Simulation summary

MoZn3 (space group P4/mmm); DFT (PBEsol); ρ_0λ within the basal plane: 8.033 10⁻¹⁶ Ω m²; ρλ figure of merit for c-axis transport: 11.00 10⁻¹⁶ Ω m²
Mg2Sc2MoWO8 (space group C2/m); DFT (PBEsol) (remark: not the ground state); G_VRH: 55.78 GPa; Hill-averaged Young's modulus: 150.7 GPa; Hill-averaged Poisson ratio: 0.351; longitudinal acoustic velocity (polycrystalline average): 6.527 km s⁻¹; shear sound speed (polycrystalline): 3.127 km s⁻¹; elastic-constant Debye temperature T_D: 465.7 K
Cd2ThS4 (space group Cmmm); r2SCAN meta-GGA (remark: without LO-TO splitting); highest Γ-point phonon frequency: 292 cm⁻¹
InAlBAs3 (space group Cm); MS-B86bl (remark: doubtful: it includes the strain energy of another functional's geometry); enthalpy of formation: -0.13 eV/atom
PbBi2S4 (space group R-3m); rVV10; bulk modulus B: 41 GPa [expt.: PbBi2S4 (galenobismutite, Pnma): bulk modulus 51 GPa (single crystal, third-order Birch-Murnaghan fit to 20.9 GPa, X-ray diffraction under pressure)]
AgBTeSe (space group I212121); DFT (PBEsol) (remark: doubtful); m_h* (harmonic average over directions): 0.602 m0
In3N2P (space group P3m1), +2% uniaxial strain along [11-20]; HISS; atomic volume: 18.2 Å3/atom
B19 MoRh (space group Pmma); r2SCAN meta-GGA; unit cell dimension a: 4.412 Å; unit-cell edge length b: 2.738 Å; unit-cell parameter c: 4.814 Å; ρ_calc: 11.36 g/cc; average nearest-neighbor distance ⟨d_NN⟩: 2.703 Å
CsAcTe2 (space group P63/mmc); DFT (PBEsol) (remark: without LO-TO splitting); highest Γ-point phonon frequency: 132 cm⁻¹
BaSr2Y (space group P4/mmm); HSE03 (remark: without LO-TO splitting); highest Γ-point phonon frequency: 117 cm⁻¹
marcasite-type FeSe2 (space group Pnnm), under biaxial strain of +3% in the (010) plane; DFT (PBEsol); strain energy E_s: 27.29 meV/atom; mean in-plane normal stress in the tension-positive convention: 8.694 GPa
YMoN3 (space group Cmcm); DFT (PBEsol); bulk modulus B: 154 GPa
chalcopyrite AgAlTe2; rev-vdW-DF2; theoretical lowest direct band-gap energy E_dir: 1.092 eV [expt.: band gap 2.27 eV (chalcopyrite, 300 K)]
TaVC (space group P31m); DFT (PBEsol) (remark: without LO-TO splitting); highest Γ-point phonon frequency: 708 cm⁻¹
MgPb3Sn2Se6 (space group P3m1), under +3.6% shear between [11-20] and [1-100]; HISS (remark: doubtful: the cells may differ in a second way, such as a distortion that only some of them made, so their differences needn't come from the stated change); theoretical lowest direct band-gap energy E_dir: 0.537 eV; strain energy E_s: 1.894 meV/atom; σ_shear: 0.735 GPa
ZnGaAlS2O2 (space group C2), +2% biaxial strain in the (001) plane, other dimensions held; HSE06 hybrid DFT; theoretical E_gap: 2.45 eV